First-principles data

Calculations on La2IrZn3Ge4 [P-4m2] with DFT-r2SCAN yield a σ_abs/V for a small spherical nanoparticle in water at λ = 400–700 nm of 16 μm²/μm³ and a σ_abs/V for a small spherical nanoparticle in water at λ = 700–1350 nm of 4.5 μm²/μm³.
Calculations on Mn6FeZnN2 [P4/mmm] with DFT-r2SCAN yield a largest magnetic moment from the spin density integrated over an atomic sphere of 3.91 μ_B.
With r2SCAN+U, we obtain for delafossite AgCoO2 [R-3m] a mh* (ab plane) of 2.4 m_e and a hole eff. mass (c direction) of 2.8 m_e.
With DFT-r2SCAN, we obtain for Sr3Ag2Al4 [C2/m] a shortest Al–Al distance of 2.59 Å, a first-neighbor distance r(Ag–Al) of 2.62 Å, a first-neighbor distance r(Sr–Ag) of 3.33 Å and a first-neighbor distance r(Sr–Al) of 3.38 Å.
With DFT-r2SCAN, we obtain for Y3Cu2Zn [P-3m1] (remark: metallic, and in good metals electrons carry most of the heat) a B/G of 1.95, a longitudinal wave speed cL of 4.50 km s⁻¹, a transverse elastic wave velocity vt of 2.48 km s⁻¹, a vm of 2.76 km s⁻¹, a Debye temperature (ΘD) of 297 K and a lower limit of lattice thermal conductivity of 0.68 W/(m·K).
With DFT-r2SCAN, we obtain for Li2BaTiS4 [I-42m] a valence-band separation Ev1 − Ev2 of 0.32 eV.
Calculations on BaMg9Zn3 [C2/m] with DFT-r2SCAN yield a second-order elastic constant C46 of -0.1 GPa.
Calculations on CrNiPt2 [I4/mmm] with DFT-r2SCAN yield a chromium 3d occupation number per atom of 4.9, a band center ε_3d − EF of occupied Cr states of -2.26 eV, a nickel 3d occupation number per atom of 8.8, a band center ε_3d − EF of occupied Ni states of -1.89 eV, a platinum 5d occupation number per atom of 9.0 and a band center ε_5d − EF of occupied Pt states of -3.89 eV.